Computed values

Fm-3m TaC(100) on Aea2 Si2CN4(100) was studied in r2SCAN+rVV10, where its shortest distance across equals 1.88 Å and its interface dipole equals -1.00 eV. Within r2SCAN+rVV10, orthorhombic PtSi(100) deposited on cubic CdSe(110) is found to have a shortest distance across of 2.28 Å and an interface dipole of 0.16 eV.